DFT results

Within r2SCAN+rVV10 with HSE06 band edges, the Fm-3m Pt(100)/Cmcm CaPtO3(011) interface (remark: this method failed a lab check: a barrier's change between two metals on one substrate) is found to have an electron barrier height of 1.47 eV and a hole barrier height of 1.63 eV.
Within r2SCAN with HSE06 band edges, Yb3Ge5 on Si(111) is found to have an electron barrier height of 0.266 eV and a hole barrier height of 0.853 eV.
Within r2SCAN+rVV10 with HSE06 band edges, the Im-3m W(100)/Fm-3m CaSe(100) interface (remark: this method failed a lab check: a barrier's change between two metals on one substrate) is found to have an electron barrier height of 0.389 eV and a hole barrier height of 2.46 eV.
Fm-3m Pt(111) on C2/m MnPS3(001) was studied in r2SCAN+rVV10 with HSE06 band edges (remark: this method failed a lab check: a barrier's change between two metals on one substrate), where its electron barrier height equals 1.09 eV and its hole barrier height equals 1.89 eV.
the P4/mmm PdHg(110)/P4mm PbTiO3(100) interface was studied in r2SCAN+rVV10 with HSE06 band edges (remark: this method failed a lab check: a barrier's change between two metals on one substrate), where its electron barrier height equals 0.416 eV and its hole barrier height equals 2.44 eV.
Within r2SCAN+rVV10 with HSE06 band edges, the Pm-3m LaZn(111)/Fm-3m Mg2Si(111) interface (remark: this method failed a lab check: a barrier's change between two metals on one substrate) is found to have an electron barrier height of -0.0587 eV and a hole barrier height of 0.596 eV.
Within r2SCAN+rVV10 with HSE06 band edges, the Pm-3n V3Sb(100)/Immm K2PtS2(001) interface (remark: this method failed a lab check: a barrier's change between two metals on one substrate) is found to have an electron barrier height of 0.446 eV and a hole barrier height of 1.96 eV.
the I4/m Nb5Te4(100)/I4/mmm La2O2Te(103) interface was studied in r2SCAN+rVV10 with HSE06 band edges (remark: this method failed a lab check: a barrier's change between two metals on one substrate), where its electron barrier height equals 2.16 eV and its hole barrier height equals 0.462 eV.
Within r2SCAN+rVV10 with HSE06 band edges, P4/mbm Hf3Ge2(111) on F-43m InSb(110) (remark: this method failed a lab check: a barrier's change between two metals on one substrate) is found to have an electron barrier height of -0.0653 eV and a hole barrier height of 0.154 eV.
Within r2SCAN+rVV10 with HSE06 band edges, the I4/mmm Hf3Te2(001)/R-3m LaCuO2(01-12) interface (remark: this method failed a lab check: a barrier's change between two metals on one substrate) is found to have an electron barrier height of 2.42 eV and a hole barrier height of 1.40 eV.
Within r2SCAN+rVV10 with HSE06 band edges, Fm-3m Ir(110) on Pnma SrTa2O6(100) (remark: this method failed a lab check: a barrier's change between two metals on one substrate) is found to have an electron barrier height of 1.20 eV and a hole barrier height of 3.61 eV.
the P63/mmc C(0001)/C2/c SnNb2O6(001) interface was studied in r2SCAN+rVV10 with HSE06 band edges (remark: this method failed a lab check: a barrier's change between two metals on one substrate), where its electron barrier height equals 0.357 eV and its hole barrier height equals 2.12 eV.
Within r2SCAN+rVV10 with HSE06 band edges, the Pm-3m ScAl3(100)/C2/c LaNbO4(010) interface (remark: this method failed a lab check: a barrier's change between two metals on one substrate) is found to have an electron barrier height of 0.531 eV and a hole barrier height of 4.73 eV.
the P63/mcm Ta5N6(0001)/F-43m AlSb(111)B interface was studied in r2SCAN+rVV10 with HSE06 band edges (remark: this method failed a lab check: a barrier's change between two metals on one substrate), where its electron barrier height equals 0.375 eV and its hole barrier height equals 1.18 eV.
the I41/amd YSi2(001)/P212121 BaGeO3(001) interface, fit 2 was studied in r2SCAN+rVV10 with HSE06 band edges (remark: this method failed a lab check: a barrier's change between two metals on one substrate), where its electron barrier height equals 0.946 eV and its hole barrier height equals 4.56 eV.
Within r2SCAN+rVV10 with HSE06 band edges, the P63/mmc Ru(0001)/R-3m Sr2NI(10-14) interface, fit 2 (remark: this method failed a lab check: a barrier's change between two metals on one substrate) is found to have an electron barrier height of 1.33 eV and a hole barrier height of 1.47 eV.
Within r2SCAN+rVV10 with HSE06 band edges, the P63/mmc Mg(0001)/Fm-3m NaF(100) interface (remark: this method failed a lab check: a barrier's change between two metals on one substrate) is found to have an electron barrier height of 2.27 eV and a hole barrier height of 6.57 eV.
Within r2SCAN+rVV10 with HSE06 band edges, the Bi(01-12)/monolayer SnSe2 junction (remark: this method failed a lab check: a barrier's change between two contacts, against spectra) is found to have an electron barrier height of 0.157 eV and a hole barrier height of 1.28 eV.
the P-6m2 TaN(10-11)/I-42d ZnSiAs2(110) interface, fit 2 was studied in r2SCAN+rVV10 with HSE06 band edges (remark: this method failed a lab check: a barrier's change between two metals on one substrate), where its electron barrier height equals 1.12 eV and its hole barrier height equals 0.575 eV.
the Al(111)/monolayer SnSe2 junction was studied in r2SCAN+rVV10 with HSE06 band edges (remark: the sheet didn't stay whole; this method failed a lab check: a barrier's change between two contacts, against spectra), where its electron barrier height equals 0.560 eV and its hole barrier height equals 0.875 eV.
Within r2SCAN+rVV10 with HSE06 band edges, the I41/amd Mo2N(101)/Pnma LaScO3(111) interface (remark: this method failed a lab check: a barrier's change between two metals on one substrate) is found to have an electron barrier height of 2.16 eV and a hole barrier height of 3.68 eV.
the Pm-3m RuAl(100)/Pnnm OsP2(010) interface, fit 3 was studied in r2SCAN+rVV10 with HSE06 band edges (remark: this method failed a lab check: a barrier's change between two metals on one substrate), where its electron barrier height equals 0.391 eV and its hole barrier height equals 0.986 eV.
the Fm-3m NbN(100)/C2/m As2Te3(001) interface was studied in r2SCAN+rVV10 with HSE06 band edges (remark: this method failed a lab check: a barrier's change between two metals on one substrate), where its electron barrier height equals 0.243 eV and its hole barrier height equals 0.422 eV.
Al in contact with InGaP2(001) was studied in r2SCAN with HSE06 band edges (remark: this method failed a lab check: a barrier's change between two contacts on one III–V crystal; this method failed a lab check: a barrier's change between two nitrides or other such compounds on Si or Ge), where its electron barrier height equals 0.855 eV and its hole barrier height equals 0.879 eV.
the Fm-3m TiN(100)/F-43m TiNiSn(100) interface was studied in r2SCAN+rVV10 with HSE06 band edges (remark: this method failed a lab check: a barrier's change between two metals on one substrate), where its electron barrier height equals -0.0313 eV and its hole barrier height equals 0.627 eV.
Within r2SCAN+rVV10 with HSE06 band edges, I4/mmm In(001) on F-43m YNiSb(110) (remark: this method failed a lab check: a barrier's change between two metals on one substrate) is found to have an electron barrier height of 0.138 eV and a hole barrier height of 0.263 eV.
C49-TiSi2 in contact with GaAs(110) was studied in r2SCAN with HSE06 band edges (remark: this method failed a lab check: a barrier's change between two contacts on one III–V crystal; this method failed a lab check: a barrier's change between two nitrides or other such compounds on Si or Ge), where its electron barrier height equals 0.373 eV and its hole barrier height equals 0.853 eV.
the Fm-3m Cu(100)/P63mc GaN(11-20) interface was studied in r2SCAN+rVV10 with HSE06 band edges (remark: this method failed a lab check: a barrier's change between two metals on one substrate), where its electron barrier height equals 1.15 eV and its hole barrier height equals 2.05 eV. In the lab, Cu on GaN shows a Schottky barrier for electrons of 1.15 eV (n-type, ideality factor 1.04).
the Pb(100)/monolayer arsenene junction was studied in r2SCAN+rVV10 with HSE06 band edges (remark: this method failed a lab check: a barrier's change between two contacts, against spectra), where its electron barrier height equals 0.613 eV and its hole barrier height equals 1.49 eV.
Sr in contact with InAs(001) was studied in r2SCAN with HSE06 band edges (remark: this method failed a lab check: a barrier's change between two contacts on one III–V crystal; this method failed a lab check: a barrier's change between two nitrides or other such compounds on Si or Ge), where its electron barrier height equals -0.777 eV and its hole barrier height equals 1.03 eV.
the Fm-3m Ag(111)/R-3m B(10-11) interface was studied in r2SCAN+rVV10 with HSE06 band edges (remark: this method failed a lab check: a barrier's change between two metals on one substrate), where its electron barrier height equals 1.68 eV and its hole barrier height equals 0.370 eV.
Within r2SCAN+rVV10 with HSE06 band edges, the Fm-3m Ag(110)/Pnma BaCu2S2(100) interface, fit 3 (remark: this method failed a lab check: a barrier's change between two metals on one substrate) is found to have an electron barrier height of 1.22 eV and a hole barrier height of 0.811 eV.